rutile TiO2 with 1 La for Ti and 1 Sb for Ti in 8 formula units, lowest arrangement found, stress-free, space group C2, the ideal rutile cell's axes a ≤ b by DFT (PBEsol) (remark: the same calculation in PBEsol on the r2SCAN+rVV10 structure missed its lab check; the rutile cell is partly reconstructed; functionals give different forms of the rutile cell) → electronic contribution to the permittivity along a 5.61, ε∞ along b 5.61, electronic (ion-clamped) permittivity along c 6.24
rutile polymorph of TiO2, (111) film strained 25% of the way to the lattice of RuO2, space group Imma, the ideal rutile cell's axes a ≤ b by DFT (PBEsol) (remark: the same calculation in PBEsol on the r2SCAN+rVV10 structure missed its lab check) → electronic contribution to the permittivity along a 7.29, ε∞ along b 7.29, electronic (ion-clamped) permittivity along c 8.75
anatase TiO2 with 6 Sn for Ti in 8 formula units, one quasi-random cell, stress-free, space group C2/m, the ideal anatase cell's axes a ≤ b by DFT (PBEsol) (remark: the same calculation in PBEsol on the r2SCAN+rVV10 structure missed its lab check) → electronic contribution to the permittivity along a 4.62, ε∞ along b 4.56, electronic (ion-clamped) permittivity along c 4.65
anatase TiO2, (001) film at -2% biaxial strain, space group I41/amd, the ideal anatase cell's axes a ≤ b by PBEsol on r2SCAN+rVV10 geometries (remark: this method missed its lab check) → electronic contribution to the permittivity along a 6.81, ε∞ along b 6.81, electronic (ion-clamped) permittivity along c 6.14